First-principles data

According to GW (G₀W₀@r2SCAN), Y2Si2O7 in P21/m has a computed band gap Eg of 7.6 eV.
According to r2SCAN+rVV10, MnSe2 in R-3m has a partial DOS of Mn 3d states at EF per eV and Mn atom of 0.14 and a partial DOS of Se 4p states at EF per eV and Se atom of 0.29.
At the DFT-r2SCAN level, Zn2Rh4MnHf in P4/mmm shows a volume dependence of the magnetic moment, ∂ln m/∂ln V of 0.53 and a K of 192 GPa.
According to r2SCAN shifted to the HSE06 gap, K2NHS2O7 in P21/c has a n(0) of 1.53, an ε_inf of 2.34, a real refractive index (589 nm) of 1.54, a birefringence Δn at long wavelengths of 0.047, a Δn at 589 nm of 0.049 and a constringence of 76.
According to DFT-r2SCAN, the 119Sn Mössbauer spectrum of half-Heusler TiPdSn in F-43m has an isomeric shift of Sn referred to CaSnO3 or SnO2 of 1.55 mm/s and a quadrupole splitting ΔEQ of Sn of 0.00 mm/s.
According to DFT-r2SCAN, Al3CuRu2 in Cmmm has a dNN(Ru–Al) of 2.50 angstrom and a dNN(Cu–Al) of 2.57 angstrom.
At the DFT-r2SCAN level, Gd3ReO7 in Cmcm shows an enthalpy of formation of -3.1 eV per atom.
According to DFT-r2SCAN, PtNiLa2P2 in P-6m2 has an average volume per atom of 20 A^3/atom.